First-principles data

r2SCAN meta-GGA run on Al5Ni3Y2 in Cmc2_1 finished: electrons per atom (filled shells, Y 4d) = 2.3, band centre from the Fermi level (filled shells, Y 4d) = -2.45 eV, electrons per atom (filled shells, Ni 3d) = 8.9, band centre from the Fermi level (filled shells, Ni 3d) = -2.03 eV, electrons per atom (filled shells, Al 3p) = 2.2, band centre from the Fermi level (filled shells, Al 3p) = -3.01 eV
r²SCAN+rVV10 run on AcCsSe3Sn in P2_1/m finished: field gradient Vzz (Cs) = -5.07 ×10²¹ V/m², field gradient's asymmetry (Cs) = 0.31, quadrupole coupling size (Cs) = 0.420 MHz, highest NQR line (Cs) = 0.089 MHz, field gradient Vzz (Ac) = 12.4 ×10²¹ V/m², field gradient's asymmetry (Ac) = 0.74
r²SCAN+rVV10 run on Bi2Mg in C2/m finished: volume = 29.0 Å³ per atom
r2SCAN meta-GGA run on FeSn6Y2 in Cmmm finished: log moment slope with log volume = 0.77, hydrostatic bulk modulus = 64.0 GPa
r2SCAN meta-GGA run on Au3SrZn2 in Cmcm finished: electrons per atom (filled shells, Au 5d) = 9.8, band centre from the Fermi level (filled shells, Au 5d) = -4.79 eV, electrons per atom (filled shells, Zn 3d) = 10, band centre from the Fermi level (filled shells, Zn 3d) = -7.61 eV
r2SCAN meta-GGA run on NbFe8Al3 in P3m1 finished: mean Bader basin volume (Nb) = 14.7 Å³, mean Bader basin volume (Fe) = 13.7 Å³, mean Bader basin volume (Al) = 10.4 Å³
r2SCAN meta-GGA run on Al3Ca4Ge in Pmm2 finished: reflectance (450 nm) = 44 %, reflectance (550 nm) = 45 %, reflectance (633 nm) = 56 %, reflectance (650 nm) = 55 %
r²SCAN+rVV10 run on EuFrMnSe3 in Cmcm finished: states at Fermi level with spin-orbit coupling = 0.63 per eV per atom
r²SCAN+rVV10 run on BeI4Rb2 in P2_1/m finished: mean Bader basin volume (Rb) = 30.0 Å³, mean Bader basin volume (Be) = 2.7 Å³, mean Bader basin volume (I) = 53.9 Å³
r2SCAN meta-GGA run on Ga4InPt3Y2 in P-4m2 finished: interband ε2 (0.5 eV) = 72, interband ε2 (0.75 eV) = 41, interband ε2 (1 eV) = 27, interband ε2 (1.25 eV) = 20, interband ε2 (1.5 eV) = 17, interband ε2 (2 eV) = 14
r²SCAN+rVV10 run on MnSe3Zr in P2_1/m finished: electron mass (along b) = 0.24 m_e, electron mass (at 6° from [101]) = 1.8 m_e, electron mass (at 21° from a) = 3.9 m_e
r2SCAN meta-GGA run on LaRh9Y2 in R-3m finished: nearest neighbours (Rh–Rh) = 2.63 Å, nearest neighbours (Y–Rh) = 3.01 Å, nearest neighbours (La–Rh) = 3.04 Å
r²SCAN+SOC run on Ag2Ba2O2Se2Zn in Cmce finished: r2SCAN gap with the coupling = 1.44 eV
r2SCAN meta-GGA run on As4Cu3La3 in I-43d finished: formation energy = -1.03 eV per atom
r2SCAN meta-GGA run on C3Gd2O9 in I2_13 finished: electrons per atom (filled shells, O 2p) = 4.7, band centre from the valence band top (filled shells, O 2p) = -2.56 eV
r²SCAN+U run on hexavanadium tridecaoxide (V6O13) in C2/m finished: magnetisation = 0.21 T, spin polarisation at Fermi level = 100 %
r2SCAN meta-GGA run on Ca2IrAuC in P4/mmm finished: nearest neighbours (Ir–C) = 1.90 Å, nearest neighbours (Ca–C) = 2.56 Å, nearest neighbours (Ca–Au) = 3.19 Å
r2SCAN meta-GGA run on LaSn2Zn2 in I4/mmm finished: calculated band gap with spin-orbit coupling = 0.00 eV
r2SCAN meta-GGA run on Sr2Co3RuGe4 in P-4m2 finished: bulk modulus = 76 GPa
r2SCAN meta-GGA run on AuMg8Pt2 in C2/m finished: states at the Fermi level = 0.34 per eV per atom
r2SCAN meta-GGA run on Pt4B3 in C2/c finished: bulk modulus = 233 GPa
r2SCAN meta-GGA run on Hf2MnNb in P4/mmm finished: volume = 19.1 Å³ per atom
r2SCAN meta-GGA run on MoNb2TaTi in P2_1/m finished: width of hyperbolic range = 0.00 eV, mean interband ε2 from 800 to 2500 nm = 59
r2SCAN meta-GGA run on Al4Ba3Ga4 in Immm (remark: metallic, and in good metals electrons carry most of the heat) finished: bulk over shear modulus = 1.39, longitudinal sound speed = 4.42 km/s, transverse sound speed = 2.68 km/s, mean sound speed = 2.96 km/s, Debye temperature = 296 K, minimum lattice thermal conductivity = 0.61 W/(m K)
r2SCAN meta-GGA run on Cr2As3 in C2/m finished: shear modulus = 60.8 GPa, Young's modulus = 147 GPa, Poisson ratio = 0.21, density = 6.33 g/cm³, hydrostatic bulk modulus = 84.6 GPa, universal anisotropy index = 0.90
r²SCAN+U run on Ca3O12TbTi4 in Pm finished: formation energy = -3.50 eV per atom
r²SCAN+rVV10 run on La4S3Sb in Pmmm finished: mean Bader charge (La) = 1.58 e, mean Bader charge (Sb) = -1.67 e, mean Bader charge (S) = -1.55 e
r²SCAN+rVV10 run on LiTl2NbS4 in Fddd finished: calculated least direct gap = 2.47 eV, calculated band gap with spin-orbit coupling = 2.28 eV
r²SCAN+rVV10 run on C24H20Br2N2O4 in P-1 finished: elastic constant (C45) = 1.8 GPa, elastic constant (C46) = 4.0 GPa, elastic constant (C56) = -0.1 GPa
r2SCAN meta-GGA run on FeNi4Pd in C2/m finished: elastic constant (C46) = -1.2 GPa
HSE06 hybrid DFT run on manganese(III) fluoride (MnF3) in P321 finished: calculated band gap = 2.59 eV
r²SCAN+rVV10 run on Pb2EuS3 in P-3m1 finished: formation energy = -1.26 eV per atom